First-principles data

We ran r²SCAN on Ta substituting for Sc in CaScTiPt2 (I-4m2) (1 in 5) and found that its substitution energy is 1.14 eV.

When Y substituting for La in orthorhombic LaInO3 (Pnma) (1 in 8) is calculated with r²SCAN, the substitution energy is 0.04 eV.

When the point defect Ge_P in rhombohedral Sr2CaP2O8 (R-3m) (1 in 8) is calculated with PBEsol, the substitution energy is 5.84 eV.

When the point defect Bi_Te (next to 1 Hg, 1 Mg and 2 Zn) in monoclinic Mg2HgZnTe4 (magnesium mercury zinc telluride) (Pm) (1 in 16) is calculated with PET-OMat-S (machine-learned potential), the substitution energy is 1.48 eV.

We ran r²SCAN on vanadium on the Pt site in A15 Nb3Pt (1 in 8) and found that its substitution energy is 1.09 eV.

When the point defect Se_Cd in stannite-type Cu2CdGeTe4 (1 in 4) is calculated with PBEsol, the substitution energy is 1.70 eV.

When Pb substituting for Mg (site 3 of 3) in Mg3NbIr4 (P4/mmm) (1 in 12) is calculated with r2SCAN+SOC (remark: doubtful: it includes the strain energy of another functional's geometry), the substitution energy is 1.71 eV.

When Nb substituting for Ti in MoSi2-type Ti2Pd (I4/mmm) (1 in 18) is calculated with PET-MAD-S 1.6 (machine-learned potential), the substitution energy is 0.43 eV.

When the point defect Ti_Ta in tetragonal Ta-Mo compound TaMo3 (P4/nmm) (1 in 8) is calculated with PBEsol, the substitution energy is -0.17 eV.

We ran r2SCAN+rVV10 on the point defect Mg_Pb in plattnerite (PbO2) (1 in 8) and found that its substitution energy is 0.03 eV.

We ran PBEsol on the point defect Cu_Mn in tetragonal Mn-Fe-Co-Ni compound MnFeCo2Ni4 (P-4m2) (1 in 4) and found that its substitution energy is 0.47 eV.

When Ba substituting for La in LaNi2In (P63/mmc) (1 in 8) is calculated with r²SCAN (remark: doubtful), the substitution energy is 1.08 eV.

When Ge substituting for Sb in Y4As3Sb (Cmmm) (1 in 4) is calculated with LDA (remark: doubtful: it includes the strain energy of another functional's geometry), the substitution energy is 0.96 eV.

When the point defect Ni_Pd (site 4 of 4) in tetragonal Y-Pd-In compound YPd9In2 (P4/mmm) (1 in 18) is calculated with r2SCAN+rVV10 (remark: doubtful: it includes the strain energy of another functional's geometry), the substitution energy is 0.81 eV.

When the point defect Cd_In in B1 InN (1 in 16) is calculated with PET-OMat-S (machine-learned potential), the substitution energy is 1.11 eV.

We ran HSE06 on the point defect Rh_Ge (site 2 of 2) in alpha-Ge3N4 (1 in 12) and found that its substitution energy is 4.23 eV.

When the point defect Sb_Cr in cubic Cr-Ir compound Cr2Ir (Fd-3m) (1 in 16) is calculated with MS-B86bl, the substitution energy is 2.35 eV.

When the point defect Nb_Fe in full-Heusler Co2FeSi (1 in 8) is calculated with PBEsol, the substitution energy is 0.49 eV.

We ran LDA on the point defect Se_Te (site 3 of 4) in hexagonal Mo3VTe8 (molybdenum vanadium telluride) (P-6m2) (1 in 24) (remark: doubtful: it includes the strain energy of another functional's geometry) and found that its substitution energy is -0.59 eV.

We ran MACE-MPA-0 (machine-learned potential) on the point defect C_N in tetragonal SrLaRh2N2 (strontium lanthanum rhodium nitride) (P-4m2) (1 in 8) and found that its substitution energy is 0.89 eV.

We ran HSE06 on the point defect Zn_Al (next to 4 Rh and 4 Ru) in tetragonal Ru-Rh-Co-Al compound RuRhCoAl3 (P4mm) (1 in 12) and found that its substitution energy is 1.85 eV.

When the point defect Zn_Pd (12-fold site) in rhombohedral Pd-Au-Sn compound Pd8AuSn6 (R-3) (1 in 16) is calculated with HSE06, the substitution energy is -0.14 eV.

We ran HSE06 on the point defect As_Te in hexagonal RbAuTe (rubidium gold telluride) (P6_3/mmc) (1 in 8) (remark: doubtful: it includes the strain energy of another functional's geometry) and found that its substitution energy is 1.12 eV.

We ran r²SCAN on the point defect Cd_Au in tetragonal AuCuIn2Te4 (gold copper indium telluride) (I-4) (1 in 5) (remark: doubtful) and found that its substitution energy is -0.35 eV.

When the point defect Ni_Pd (4-fold site) in orthorhombic La-Pd-Ir-Sn compound La2Pd3IrSn4 (C222) (1 in 9) is calculated with PBEsol, the substitution energy is 0.67 eV.

We ran mBEEF on the point defect Si_Ga in orthorhombic Mn-Rh-Ga compound MnRh6Ga (Pmmm) (1 in 4) (remark: doubtful: it includes the strain energy of another functional's geometry) and found that its substitution energy is -0.22 eV.

We ran HSE06 on Zn substituting for Ge in Mo4GaGeC2 (P-6m2) (1 in 4) and found that its substitution energy is 0.02 eV.

We ran r²SCAN on the point defect W_Mo in tetragonal Ti-Mo-Al compound TiMoAl4 (I-4m2) (1 in 4) and found that its substitution energy is 0.58 eV.

We ran PBEsol on the point defect Mo_Nb (site 3 of 3) in monoclinic Nb3WV2C6 (niobium tungsten vanadium carbide) (Pm) (1 in 6) and found that its substitution energy is 1.33 eV.

When vanadium on the Ti site in tetragonal Y-Ti-Co compound YTi2Co3 (P4/mmm) (1 in 8) is calculated with SOGGA (remark: doubtful: it includes the strain energy of another functional's geometry), the substitution energy is 1.63 eV.

When the point defect Ta_Nb in tetragonal Sr3Nb2O7 (strontium niobium oxide) (I4/mmm) (1 in 4) is calculated with r2SCAN+D3(BJ)-ATM, the substitution energy is -0.28 eV.

We ran PET-OMat-S (machine-learned potential) on the point defect Mg_Zn in tetragonal Rh-Pt-Zn compound RhPt3Zn4 (P4/mmm) (1 in 16) and found that its substitution energy is -0.52 eV.